{"formula": "SiC", "sg": "F-43m, no. 216", "case": "extrinsic SF on (111)", "xc": "HSE06 on r2SCAN geometries", "change in electron potential energy across the fault in the direction of the cation face [eV]": 0.257}
{"formula": "InAs (indium arsenide)", "sg": "F-43m, no. 216", "case": "(111) coherent twin boundary, rotational twin", "xc": "HSE06 on r2SCAN geometries", "change in electron potential energy across the fault in the direction of the cation face [eV]": 0.014}